Calculated properties

SrAl₄O₇ (strontium aluminum oxide) [C2/c, no. 15] / DFT (r2SCAN) / shear modulus of elasticity 53 GPa / elastic modulus (E) 137 GPa
Be₄TeO₇ [P6₃mc, no. 186] / DFT (r2SCAN) / shear modulus of elasticity 124 GPa / elastic modulus (E) 309 GPa
AgBS₂ [I4̄2d, no. 122] / DFT (r2SCAN) / shear modulus of elasticity 27 GPa / elastic modulus (E) 73 GPa
NaErO2 [C2/c] / DFT (r2SCAN) / shear modulus of elasticity 71.1 GPa / elastic modulus (E) 175 GPa
BaLaThCu₃Sb₄ [I2₁2₁2₁, no. 24] / r2SCAN+rVV10 / shear modulus of elasticity 48 GPa / elastic modulus (E) 118 GPa
Tl₂HgS₄ (thallium mercury sulfide) [I4̄2m, no. 121] / r2SCAN+rVV10 / shear modulus of elasticity 14 GPa / elastic modulus (E) 37 GPa
La₄NdO₃ (lanthanum neodymium oxide) [P6₃/mmc, no. 194] / DFT (r2SCAN) / shear modulus of elasticity 32 GPa / elastic modulus (E) 82 GPa
cubic BaFeO₃ [Pm3̄m, no. 221] / DFT (r2SCAN) / shear modulus of elasticity 99 GPa / elastic modulus (E) 246 GPa
BaRu₃Ge₂ (barium ruthenium germanide) [P6/mmm, no. 191] / DFT (r2SCAN) / shear modulus of elasticity 75 GPa / elastic modulus (E) 192 GPa
ZnGe₂Se [R3m, no. 160] / DFT (r2SCAN) / shear modulus of elasticity 41 GPa / elastic modulus (E) 102 GPa
Na2Cd3SnO6 [P3112] / DFT (r2SCAN) / shear modulus of elasticity 55 GPa / elastic modulus (E) 142 GPa
PtBe₅ intermetallic [F4̄3m, no. 216] / DFT (r2SCAN) / shear modulus of elasticity 175 GPa / elastic modulus (E) 393 GPa
FeRu5B12 [Pmm2] / DFT (r2SCAN) / shear modulus of elasticity 171 GPa / elastic modulus (E) 424 GPa
Ac₂MgO₄ (actinium magnesium oxide) [I4/mmm, no. 139] / DFT (r2SCAN) / shear modulus of elasticity 75 GPa / elastic modulus (E) 188 GPa
Ti2NbO3 [P-62m] / r2SCAN+U / shear modulus of elasticity 117 GPa / elastic modulus (E) 293 GPa
BiInS₂ (bismuth indium sulfide) [P6₃/mmc, no. 194] / r2SCAN+rVV10 / shear modulus of elasticity 20 GPa / elastic modulus (E) 54 GPa
NdRuO3 [Pnma] / DFT (r2SCAN) / shear modulus of elasticity 68 GPa / elastic modulus (E) 184 GPa
SrAl2O(BO3)2 [P312] / DFT (r2SCAN) / shear modulus of elasticity 22 GPa / elastic modulus (E) 63 GPa
Pd₂PtCdIn₂ intermetallic [Pmc2₁, no. 26] / DFT (r2SCAN) / shear modulus of elasticity 27 GPa / elastic modulus (E) 77 GPa
Cs₈Zn₃BeTi₄O₁₆ [C2, no. 5] / DFT (r2SCAN) / shear modulus of elasticity 24 GPa / elastic modulus (E) 64 GPa
BaBi₇O (barium bismuth oxide) [P3̄m1, no. 164] / DFT (r2SCAN) / shear modulus of elasticity 10 GPa / elastic modulus (E) 28 GPa
Sr₂AuP (strontium gold phosphide) [Fm3̄m, no. 225] / r2SCAN+rVV10 / shear modulus of elasticity 31 GPa / elastic modulus (E) 78 GPa
CuAl₄O₈H₃ [P6̄m2, no. 187] / DFT (r2SCAN) / shear modulus of elasticity 83 GPa / elastic modulus (E) 218 GPa
Mo₆O₃Br₈ [Pm3̄m, no. 221] / DFT (r2SCAN) / shear modulus of elasticity 9 GPa / elastic modulus (E) 26 GPa
SeS [P3₁21, no. 152] / DFT (r2SCAN) / shear modulus of elasticity 6.7 GPa / elastic modulus (E) 16.9 GPa
TaMoO₄ (tantalum molybdenum oxide) [P2/c, no. 13] / r2SCAN+U / shear modulus of elasticity 76 GPa / elastic modulus (E) 204 GPa
HfGeSe₃ [R3m, no. 160] / r2SCAN+rVV10 / shear modulus of elasticity 22 GPa / elastic modulus (E) 52 GPa
SbAsO₄ [P2₁/m, no. 11] / r2SCAN+rVV10 / shear modulus of elasticity 21 GPa / elastic modulus (E) 53 GPa
RhAlSi6 [R-3] / DFT (r2SCAN) / shear modulus of elasticity 96 GPa / elastic modulus (E) 231 GPa
YAg₃OCl₄ [P4/nmm, no. 129] / DFT (r2SCAN) / shear modulus of elasticity 13 GPa / elastic modulus (E) 35 GPa
TaNi₂TeSe [Pnma, no. 62] / r2SCAN+rVV10 / shear modulus of elasticity 27 GPa / elastic modulus (E) 70 GPa
Lu2WO6 [P2/c] / DFT (r2SCAN) / shear modulus of elasticity 85 GPa / elastic modulus (E) 221 GPa